DFT results

At the r2SCAN meta-GGA level, ZnRuY2 in P4/mmm, no. 123 shows an intensity reflection coefficient at 450 nm of 43 %, an intensity reflection coefficient at 550 nm of 53 %, an intensity reflection coefficient at 633 nm of 52 % and an intensity reflection coefficient at 650 nm of 51 %.